Calculated properties

r²SCAN+rVV10 predicts that orthorhombic B3ON2F (space group P212121) has a volume per atom of 10.2 A^3/atom.